compound & symmetry & system & functional & remark & ΔE$_{sub}$ [eV] \\
\hline
AgInTe2 & I-42d & Be substituting for In, 1 in 8 & DFT (r2SCAN) & doubtful & 0.84 \\
Sc$_2$CuSe$_4$ & I4$_1$/amd & Br-on-Se substitution, 1 out of 16 & DFT (r2SCAN) & - & -1.19 \\
Pd$_2$Cu$_{13}$ & P$\bar{1}$ & Ag-on-Pd substitution, 1 out of 4 & DFT (r2SCAN) & - & 0.78 \\
BaSrMn$_2$O$_5$ & P4/mmm & Zn-on-Mn substitution, 1 out of 8 & DFT (LDA) & not the ground state; doubtful: it includes the strain energy of another functional's geometry & 0.10 \\